Simulation summary

- Fe5SiB2 (I4/mcm), neutral missing Fe atom (V_{Fe}), 16l site at (0.17, 0.67, 0.14), under Fe-rich conditions: r²SCAN unrelaxed formation energy 1.99 eV, change of net moment -3.2 μB
- EuSnP (P4/nmm), neutral missing P atom (V_{P}), P-rich regime: r2SCAN+rVV10 unrelaxed formation energy 2.15 eV, change of net moment 0.7 μB
- L21 Pd2HfAl, neutral missing Pd atom (V_{Pd}), Pd-rich regime: r²SCAN unrelaxed formation energy 2.01 eV, change of net moment 0.0 μB
- Sr2CuFeO3S (P4/nmm), neutral missing Fe atom (V_{Fe}), Fe-rich regime: r²SCAN unrelaxed formation energy 6.76 eV
- Au3F8 (P21/c), neutral missing F atom (V_{F}), Wyckoff 4e, x = 0.18, y = 0.6, z = 0.36, fluorine-rich growth conditions: r2SCAN+rVV10 unrelaxed formation energy 3.54 eV, change of net moment -1 μB
- brannerite-type copper(II) metavanadate (C2/m), neutral missing vanadium atom (Va_{V}), V-rich regime: r²SCAN unrelaxed formation energy 16.17 eV, change of net moment 1 μB
- Pr3CBr5 (P-1), neutral missing Br atom (V_{Br}), Wyckoff 2i, x = 0.36, y = 0.98, z = 0.79, bromine-rich growth: r2SCAN+rVV10 unrelaxed formation energy 4.07 eV, change of net moment without 4f moments 1 μB
- Mg3Ta2O8 (Cmce), neutral missing O atom (V_{O}), Wyckoff site 16g, x = 0.24, y = 0.12, z = 0.49, oxygen-rich environment: r²SCAN unrelaxed formation energy 6.68 eV, change of net moment 0.0 μB
- FeCo3 (P4/mmm), neutral missing Fe atom (V_{Fe}), Fe-rich regime: r²SCAN unrelaxed formation energy 2.61 eV, change of net moment -3.6 μB
- VSiP (C2/m), neutral missing Si atom (Va_{Si}), Si-rich regime: r²SCAN unrelaxed formation energy 1.27 eV, change of net moment 0.0 μB
- diiron silicide (Fe2Si) (P-3m1), neutral missing Fe atom (V_{Fe}), 1b position, fractional coordinates (0, 0, 0.5), iron-rich conditions: r²SCAN unrelaxed formation energy 1.13 eV, change of net moment 0.0 μB
- Rb3MgH5 (I4/mcm), neutral missing Rb atom (V_{Rb}), 8h position, fractional coordinates 0.18, 0.68, 0, under rubidium-rich conditions: r²SCAN unrelaxed formation energy 3.32 eV
- beta-berlinite (aluminum orthophosphate), neutral missing O atom (V_{O}), O-rich regime: r²SCAN unrelaxed formation energy 6.06 eV, change of net moment 0.0 μB
- Nb3WIr4 (Pmmm), neutral missing Nb atom (V_{Nb}), Wyckoff position 1a at (0, 0, 0), Nb-rich limit: r²SCAN unrelaxed formation energy 3.47 eV, change of net moment 0.0 μB
- In3AlAs4 (P-43m), neutral missing Al atom (V_{Al}), Al-rich regime: r2SCAN+rVV10 unrelaxed formation energy 4.64 eV
- Hf2CuSi4 (Cmcm), neutral missing Hf atom (V_{Hf}), 4c site (0, 0.05, 0.25), under Hf-rich conditions: r²SCAN unrelaxed formation energy 4.24 eV, change of net moment 0.0 μB